## polar o-HfO2 co-doped on the cation sublattice with Gd (3.12%) and Ta (3.12%), relaxed lattice parameters and positions (zero stress), one Hf30GdTaO64 SQS, no configurational averaging
HSE06 results
mean static permittivity (at fixed strain): 21.3
static permittivity along the long axis a (at fixed strain): 18.8
static permittivity along b (at fixed strain): 23.2
static permittivity along the polar axis c (at fixed strain): 22.0

## MoH2Cp2 adsorbed on Mo(110) precovered with 11.4 O per nm², A = 1.75 nm²
rev-vdW-DF2 results
remark: the layer has a lower arrangement that the search missed
net Bader charge on the adsorbate: -0.68 e
work function change on adsorption: -1.01 eV
highest harmonic wavenumber of the adsorbate: 3208 cm-1

## hydroxylated α-cristobalite SiO2(101) (single silanols, 4.9 OH/nm²), band of the O-H stretch of hydrogen-bonded OH bonded to Si (the lower in wavenumber of 2 such; one mode per cell) at the reacting site after the step O-H* + HfCp(NMe2)3 → O-Hf(C5H5)(NMe2)2* + HNMe2, simulation cell of 1.6 nm²
rev-vdW-DF2 results
remark: such values missed their lab check in r2SCAN+rVV10; the product may have lower forms
harmonic wavenumber: 2405 cm-1

## wurtzite GaN (P63mc), Cl on N's site, charge +2, no free-carrier scattering, averaged over directions
PBEsol (partly with r²SCAN force constants) + T-matrix and Boltzmann transport results
remark: the same calculation in r2SCAN missed its lab check on dopants that give free carriers; the defect's scattering is probably a little low
lattice thermal conductivity at 300 K (1e17 defects/cm³): 224 W/(m K)
lattice thermal conductivity at 300 K (1e18 defects/cm³): 221 W/(m K)
lattice thermal conductivity at 300 K (1e19 defects/cm³): 194 W/(m K)
lattice thermal conductivity at 300 K (1e20 defects/cm³): 114 W/(m K)
lattice thermal conductivity at 300 K (1e21 defects/cm³): 47.5 W/(m K)

## indium gallium oxide (amorphous, 3 In per 1 Ga), O atom (bonded to 3 In; 3.35 Å from the defect) at an O vacancy holding one H (charge -1; as H on metal; the missing O was bonded to 3 In and 1 Ga; nearest metals Ga at 1.6 Å, In at 2.3 Å, In at 2.6 Å, In at 3.0 Å and In at 3.6 Å)
HSE06 on r²SCAN geometries results
remark: such values missed their lab check; a learned potential made the glass; it may ionize in a larger cell; metals trap two of the electrons, and in HSE06 such forms are almost never as stable as charge +1
quadrupole coupling C_Q of ¹⁷O: 4.14 MHz

## Si(110), with one H on each top Si atom, Si2H6 adsorbed, 1.25 nm² cell
transition-state theory on optB88-vdW//r²SCAN+rVV10 results
remark: not checked against measurements
log10 of the rate constant of molecular desorption in s⁻¹ (150 °C): 12.0
log10 of the rate constant of molecular desorption in s⁻¹ (250 °C): 12.6
log10 of the rate constant of molecular desorption in s⁻¹ (350 °C): 12.9
log10 of the rate constant of molecular desorption in s⁻¹ (450 °C): 13.1

## amorphous InGaZnO4 (cooled at 270 K/ps), O atom (bonded to 1 In, 1 Ga and 1 Zn; to 2 In, 1 Ga and 1 Zn without the defect; 3.10 Å from the defect) at an O vacancy (charge +2; the missing O was bonded to 1 In, 1 Ga and 1 Zn; nearest metals Zn at 2.1 Å, In at 2.5 Å, Ga at 3.0 Å, Ga at 3.1 Å and Ga at 3.5 Å)
r2SCAN results
remark: not checked against measurements; a learned potential made the glass; without the cell's charged background, about 0.2 eV higher per unit of positive charge; with the core hole its sign may differ
initial-state O 1s binding-energy shift (relative to its element's mean in the defect-free film): 0.22 eV
initial-state O 1s binding-energy shift (relative to the same atom without the defect): 0.32 eV

## bixbyite indium oxide, point defect Li(In), In site type: 6 × O at mean 2.19 Å, spin polarization 1 μB at q = -1 and 0 μB at q = -2
HISS + one-dimensional multiphonon theory with HSE06 coupling results
remark: one charge is never the lowest (negative U); the host also self-traps holes; from an extrapolated curve; near or past the s-wave limit, so it only shows fast capture; such values missed their lab check badly, and real capture can be far faster
direct multiphonon capture cross-section at 300 K (hole capture at charge -2): 3.9e-14 cm²

## the gas-phase dissociative electron attachment e⁻ + AlH2(NHtBu) → AlH2 + NHtBu⁻
B2GP-PLYP-D3(BJ)//ωB97X-D3(BJ) results
remark: not checked against measurements
thermochemical threshold energy at 0 K: 3.65 eV

## aqueous cleavage of the Si-O bond of Si(OPO(OH)2)(OSiH3)2-OSiH3 (a cluster model of SiO2) by HF with H3O⁺, 3 additional explicit water molecules, 1 M preassociated etchant, associative pathway
PBE0-D3(BJ)/SMD//B3LYP-D4 results
remark: this method missed its lab check; the change with temperature is unreliable
log10 of the Eyring rate per bond in s⁻¹ (80 °C, 1 mol/L of preassociated etchant): 4.1

## aluminum arsenide, point defect Sn(As)
DD-RSH-CAM results
remark: this method missed its lab check
transition level above valence band (+1/0): 0.41 eV
transition level below conduction band (+1/0): 1.83 eV
transition level above valence band (0/-1): 0.93 eV
transition level below conduction band (0/-1): 1.30 eV

## HfO2 on (001) Si with a nitrided SiO2 IL, Si atom (bonded to 4 O at 1.60 to 1.64 Å; 2.4 Å into the amorphous SiO2 from the SiO2/HfO2 interface nearest the channel's lower face) in a stack
HSE06 results
remark: one small model of the interface
intrinsic-atomic-orbital (IAO) charge of Si (ground state): 1.80 e

## vapor-phase Ni(NH2) splitting into one nickel atom and NH2
ωB97M-V//ωB97X-D3(BJ) results
remark: not checked against measurements; the double hybrid and the other functionals disagree
bond dissociation energy at 0 K: 2.84 eV

## CH2CH adsorbed on the Rh (211) facet
optB88-vdW//rev-vdW-DF2 results
remark: the same calculation in rev-vdW-DF2 missed its lab check
formation energy (against CH4(g) and H2(g)): 1.29 eV

## clean (111) facet of Ir, reaction MoOCl4 → MoOCl3* + Cl*, in-plane cell area 1.02 nm², pressure of the gas 10 Pa
transition-state theory on r²SCAN+rVV10 results
remark: this method missed its lab check on sticking probabilities; a lower, reacted state exists; other bonds change too; the adsorbed molecule has a nearly broken bond
Arrhenius activation energy of the reaction from the adsorbed state (250 °C): 0.17 eV
log10 of the prefactor of the reaction from the adsorbed state in s⁻¹ (250 °C): 12.9
log10 of the rate constant of the reaction from the adsorbed state in s⁻¹ (250 °C): 11.2
log10 of the forward rate per site in s⁻¹, ignoring the reverse reaction (250 °C): 4.2

## CHOH adsorbed on the Al/Sc-terminated Al3Sc(111) surface
r²SCAN+rVV10//rev-vdW-DF2 results
remark: the same calculation in rev-vdW-DF2 missed its lab check
formation energy (against CH4(g), H2O(g) and H2(g)): 1.23 eV